| Crystal | Space group | Method | Result |
|---|---|---|---|
| NaAgPbCl4 | Imma | r2SCAN+rVV10 | field gradient Vzz (Pb) -7.21 ×10²¹ V/m²; field gradient's asymmetry (Pb) 0.84 |
| tetragonal Mg-Ga-Sn compound MgGa6Sn | P4/mmm | DFT-r2SCAN | field gradient Vzz (Mg) 0.16 ×10²¹ V/m²; field gradient's asymmetry (Mg) 0.00; quadrupole coupling size (Mg) 0.754 MHz; highest NQR line (Mg) 0.226 MHz; field gradient Vzz (Sn) 8.67 ×10²¹ V/m²; field gradient's asymmetry (Sn) 0.00 |
| orthorhombic scandium oxide Sc4O | Cmce | DFT-r2SCAN | field gradient Vzz (O) -0.47 ×10²¹ V/m²; field gradient's asymmetry (O) 0.27; quadrupole coupling size (O) 0.291 MHz; highest NQR line (O) 0.086 MHz |
| tetragonal titanium vanadium aluminum carbide Ti2VAlC | P4/mmm | DFT-r2SCAN | field gradient Vzz (Ti) -11.3 ×10²¹ V/m²; field gradient's asymmetry (Ti) 0.16; quadrupole coupling size (Ti) 67.7 MHz; highest NQR line (Ti) 14.5 MHz; field gradient Vzz (V) -13.2 ×10²¹ V/m²; field gradient's asymmetry (V) 0.00 |
| orthorhombic Mg-Zr-Ni compound MgZr5Ni6 | Immm | DFT-r2SCAN | field gradient Vzz (Mg) 0.68 ×10²¹ V/m²; field gradient's asymmetry (Mg) 0.60; quadrupole coupling size (Mg) 3.25 MHz; highest NQR line (Mg) 0.918 MHz |
| tetragonal Y-Sc-Ga compound Y2ScGa2 | P4/mbm | DFT-r2SCAN | field gradient Vzz (Ga) -3.20 ×10²¹ V/m²; field gradient's asymmetry (Ga) 0.14; quadrupole coupling size (Ga) 13.2 MHz; highest NQR line (Ga) 6.64 MHz |
| orthorhombic Mg-Ag-In compound Mg5Ag2In4 | Pbam | DFT-r2SCAN | field gradient Vzz (Ag) -3.18 ×10²¹ V/m²; field gradient's asymmetry (Ag) 0.60 |
| monoclinic rubidium nickel palladium oxide Rb2NiPd2O6 | C2/m | r2SCAN+U | field gradient Vzz (Rb) -12.3 ×10²¹ V/m²; field gradient's asymmetry (Rb) 0.05; quadrupole coupling size (Rb) 39.7 MHz; highest NQR line (Rb) 19.9 MHz; field gradient Vzz (Ni) 0.92 ×10²¹ V/m²; field gradient's asymmetry (Ni) 0.50 |
| Sr3Au2Zn2Sb4 | P-3m1 | r2SCAN+rVV10 | field gradient Vzz (Zn) -0.44 ×10²¹ V/m²; field gradient's asymmetry (Zn) 0.00; quadrupole coupling size (Zn) 1.30 MHz; highest NQR line (Zn) 0.389 MHz |
| orthorhombic ordered K0.25Na0.75F | Cmmm | DFT-r2SCAN | field gradient Vzz (K) 1.56 ×10²¹ V/m²; field gradient's asymmetry (K) 0.81; quadrupole coupling size (K) 2.28 MHz; highest NQR line (K) 1.26 MHz |
| monoclinic Sc-Ag compound Sc4Ag | C2/m | DFT-r2SCAN | field gradient Vzz (Ag) -4.31 ×10²¹ V/m²; field gradient's asymmetry (Ag) 0.52 |
| rhombohedral lithium uranium sulfide Li6US6 | R-3m | DFT-r2SCAN | field gradient Vzz (S) 1.39 ×10²¹ V/m²; field gradient's asymmetry (S) 0.13; quadrupole coupling size (S) 2.34 MHz; highest NQR line (S) 1.17 MHz |
| YV2Al20 | Fd-3m | DFT-r2SCAN | field gradient Vzz (Y) 0.00 ×10²¹ V/m²; field gradient Vzz (V) -2.40 ×10²¹ V/m²; field gradient's asymmetry (V) 0.00; quadrupole coupling size (V) 3.02 MHz; highest NQR line (V) 0.647 MHz |
| orthorhombic Y-Ni-Sn compound YNi2Sn | Pmma | DFT-r2SCAN | field gradient Vzz (Y) 3.24 ×10²¹ V/m²; field gradient's asymmetry (Y) 0.31; field gradient Vzz (Sn) 11.1 ×10²¹ V/m²; field gradient's asymmetry (Sn) 0.78 |
| triclinic Co2CrV3P6O24 | P1 | r2SCAN+U | field gradient Vzz (Cr) 0.61 ×10²¹ V/m²; field gradient's asymmetry (Cr) 0.35; quadrupole coupling size (Cr) 2.21 MHz; highest NQR line (Cr) 1.13 MHz |
| trigonal Ti3SeBr4Cl3 | P3 | r2SCAN+U+rVV10 | field gradient Vzz (Cl) -7.78 ×10²¹ V/m²; field gradient's asymmetry (Cl) 0.64; quadrupole coupling size (Cl) 15.4 MHz; highest NQR line (Cl) 8.19 MHz |